According to HSE06 on r2SCAN geometries, an O atom (bonded to 1 In, 2 Ga and 1 Zn; 3.08 Å from the defect) at an O vacancy holding one H (charge +1; as H on metal; the missing O was bonded to 2 In, 1 Ga and 1 Zn; nearest metals Ga at 1.8 Å, In at 2.2 Å, In at 2.6 Å, Zn at 3.6 Å and Zn at 3.7 Å) in low-density a-InGaZnO₄ (ρ = 5.53 g/cm³) (remark: such values missed their lab check; a learned potential made the glass; includes a lasting rearrangement of the glass) has a ¹⁷O quadrupolar coupling constant C_Q of -3.33 MHz.